First-principles data

linear response in r2SCAN gives Mo3Ti2 in #139 (spin-orbit: if heavy) a total EPC strength of 1.07. linear response in r2SCAN predicts that BSc4Se3 in #166 (spin-orbit: if heavy) has a total EPC strength of 0.32. linear response in r2SCAN predicts that Ga3NiZr2 in #8 has a total EPC strength of 0.36. linear response in r2SCAN predicts that HfNTi in #31 has a total EPC strength of 0.44. linear response in r2SCAN predicts that N2SmTh in #166 has a total EPC strength of 0.44. linear response in r2SCAN predicts that Bi4La2Zn in #115 has a total EPC strength of 0.32. linear response in r2SCAN predicts that GeZr in #62 has a total EPC strength of 0.13. linear response in r2SCAN predicts that CaIn7 in #225 has a total EPC strength of 1.13.